Au in Fm-3m, #225, substitutional niobium dopant (NbAu), 1 out of 27 by HSE06 => electronic density of states near the Fermi level (within about 0.4 eV) 0.378 states/eV per atom
GeSi7C7Sn in Cm, neutral Si vacancy (site 4 of 7), 48-atom cell by HSE06 => electronic density of states near the Fermi level (within about 0.4 eV) 0.083 states/eV per atom
MgPd3P (magnesium palladium phosphide) in P-1, #2, neutral antisite phosphorus on the palladium sublattice (PPd) (site 1 of 3), periodic cell with 30 atoms by PBEsol => electronic density of states near the Fermi level (within about 0.4 eV) 0.389 states/eV per atom
Nb-Mn-Rh compound Nb2Mn3Rh in P6_3/mmc, #194, neutral manganese vacancy (VMn), periodic cell with 36 atoms by HSE12s => electronic density of states near the Fermi level (within about 0.4 eV) 0.722 states/eV per atom
Mg-Pt-Au compound Mg3Pt2Au in P4/mmm, #123, neutral antisite magnesium on the gold sublattice (MgAu), periodic cell with 54 atoms by r2SCAN => electronic density of states near the Fermi level (within about 0.4 eV) 0.241 states/eV per atom
In3Te4 (indium telluride) in R-3m, #166, iodine substituting for tellurium (ITe) (3-fold site), 1 out of 16 by HSE12s => electronic density of states near the Fermi level (within about 0.4 eV) 0.206 states/eV per atom
V2W in P63/mmc, neutral V vacancy (site 1 of 2), 36-atom cell by HSE06 => electronic density of states near the Fermi level (within about 0.4 eV) 0.435 states/eV per atom
Sc-Ru-Al compound Sc8Ru2Al in Cm, #8, tungsten substituting for scandium (WSc) (5-fold site), 1 out of 24 by HSE06 => electronic density of states near the Fermi level (within about 0.4 eV) 0.531 states/eV per atom
NbWMo2 in Fm-3m, neutral Mo-on-W antisite, 32-atom cell by HSE06 => electronic density of states near the Fermi level (within about 0.4 eV) 0.391 states/eV per atom
Pt-Ni compound Pt2Ni3 in R-3m, #166 by PBEsol => electronic density of states near the Fermi level (within about 0.4 eV) 1.440 states/eV per atom, near-EF spin polarization -56.20 %, maximum spin magnetic moment on a single atom 0.769 μB
PtY8Ge3Te4 in R-3m, #166 by BEEF-vdW => electronic density of states near the Fermi level (within about 0.4 eV) 0.434 states/eV per atom
CaRhAl5 in P4/mmm, Zr substituting for Ca, 1 in 4 by HSEsol => electronic density of states near the Fermi level (within about 0.4 eV) 0.241 states/eV per atom
Co-Ag-Cu compound Co9AgCu2 in C2/m, #12 by r2SCAN => electronic density of states near the Fermi level (within about 0.4 eV) 0.785 states/eV per atom, near-EF spin polarization -66.41 %, maximum spin magnetic moment on a single atom 2.012 μB
ordered RhNiAs0.5P0.5 in P4mm, #99, copper substituting for rhodium (CuRh) (next to 1 P), 1 out of 8 by vdW-DF-C09 => electronic density of states near the Fermi level (within about 0.4 eV) 0.394 states/eV per atom
Zr2CoNiGe2 (zirconium cobalt nickel germanide) in Pmc2_1, #26 by r2SCAN+rVV10 => electronic density of states near the Fermi level (within about 0.4 eV) 0.625 states/eV per atom
Au-Ag-Sn compound Au5Ag6Sn in Immm, #71, neutral gold vacancy (VAu) (site 2 of 3), periodic cell with 36 atoms by LDA => electronic density of states near the Fermi level (within about 0.4 eV) 0.285 states/eV per atom
Ti3AuC in Pm-3m, neutral Au interstitial, 40-atom cell by HSE06 => electronic density of states near the Fermi level (within about 0.4 eV) 0.414 states/eV per atom
Fe4IrCoGe2 (iron iridium cobalt germanide) in P-4m2, #115, silicon substituting for germanium (SiGe), 1 out of 8 by PBEsol => electronic density of states near the Fermi level (within about 0.4 eV) 0.651 states/eV per atom, near-EF spin polarization -17.88 %, net magnetic moment of the simulation cell (spin only) 39.23 μB, maximum spin magnetic moment on a single atom 2.756 μB
MnCoPdAu6 in Cm by HISS => electronic density of states near the Fermi level (within about 0.4 eV) 0.229 states/eV per atom, near-EF spin polarization -3.76 %, maximum spin magnetic moment on a single atom 4.630 μB, energy of mixing ΔE_mix (reference states: Mn2PdAu6 and Co2PdAu6, both in space group C2/m) 3.271 meV atom⁻¹
W2TiMoS8 (tungsten titanium molybdenum sulfide) in P3m1, #156, vanadium substituting for molybdenum, 1 out of 4 by r2SCAN+D3(BJ) => electronic density of states near the Fermi level (within about 0.4 eV) 0.188 states/eV per atom
Co2HfSi2 (cobalt hafnium silicide) in I4/mmm, #139, zinc substituting for cobalt (ZnCo), 1 out of 10 by r2SCAN => electronic density of states near the Fermi level (within about 0.4 eV) 0.507 states/eV per atom
Pa3P4 in I-43d by OFR2 => electronic density of states near the Fermi level (within about 0.4 eV) 1.407 states/eV per atom
Nb5GaSb2 (niobium gallium antimonide) in C2/c, #15, zinc substituting for gallium (ZnGa), 1 out of 4 by PBEsol => electronic density of states near the Fermi level (within about 0.4 eV) 0.589 states/eV per atom
LaY5As3P3 in Cm by WC => electronic density of states near the Fermi level (within about 0.4 eV) 0.135 states/eV per atom
TaNbMo4P6 in P-6m2 by r2SCAN => electronic density of states near the Fermi level (within about 0.4 eV) 0.430 states/eV per atom
Ag-In compound Ag5In in R32, #155 by BLYP => electronic density of states near the Fermi level (within about 0.4 eV) 0.287 states/eV per atom
MgLa2MnC in P4/mmm by HSE06 => electronic density of states near the Fermi level (within about 0.4 eV) 0.563 states/eV per atom, near-EF spin polarization 13.69 %, maximum spin magnetic moment on a single atom 3.449 μB
Ta3W2N5 (tantalum tungsten nitride) in P-6m2, #187, neutral antisite tantalum on the tungsten sublattice (TaW), periodic cell with 40 atoms by HISS => electronic density of states near the Fermi level (within about 0.4 eV) 0.278 states/eV per atom
W4Mo3 in C2/m, neutral W vacancy (site 2 of 2), 28-atom cell by r2SCAN => electronic density of states near the Fermi level (within about 0.4 eV) 0.530 states/eV per atom
B2 CoSi, niobium substituting for cobalt (NbCo), 1 out of 16 by r2SCAN => electronic density of states near the Fermi level (within about 0.4 eV) 0.264 states/eV per atom, near-EF spin polarization 0.81 %, net magnetic moment of the simulation cell (spin only) 11.89 μB, maximum spin magnetic moment on a single atom 0.982 μB
La-Y-Sn compound La3Y2Sn3 in P6_3/mcm, #193 by vdW-DF2 => electronic density of states near the Fermi level (within about 0.4 eV) 0.995 states/eV per atom
LaYP2 (lanthanum yttrium phosphide) in R-3m, #166, selenium substituting for phosphorus (SeP), 12.5% Se-doped by r2SCAN-L => electronic density of states near the Fermi level (within about 0.4 eV) 0.167 states/eV per atom